Computed values

formula; symmetry; system; functional; remark; result
tetragonal GaInN₂; I-42d; Ga_In center, in equilibrium with the phases into which the crystal would decompose; r2SCAN with HSE06 band edges; -; defect formation energy E^f for a mid-gap Fermi level 0.17 eV
(10-10)-oriented trigonal AlGaCu₂O₄ surface; P-3m1; CuO₂ termination above GaAl; r²SCAN; -; "energy of occupied surface states above the valence band maximum 0.33 eV; energy of the lowest unoccupied surface state below the CBM 0.10 eV; direction-averaged surface stress (tensile positive) 2.1 N/m"
(110)-oriented tetragonal Ca₄GeSe₅ surface; I4; a half-occupied layer of GeSe termination above CaSe, from the bulk band edges; r2SCAN+rVV10; -; ionization potential (IP) 5.3 eV
wurtzite AlAs; -; Asᵢ center; HSE; further charges may be stable; "(3+/+) level relative to the valence band maximum 0.15 eV; (3+/+) level's depth below the conduction band minimum 2.24 eV; (+/0) level relative to the valence band maximum 0.49 eV; (+/0) level's depth below the conduction band minimum 1.90 eV; (0/−) level relative to the valence band maximum 1.13 eV; (0/−) level's depth below the conduction band minimum 1.27 eV"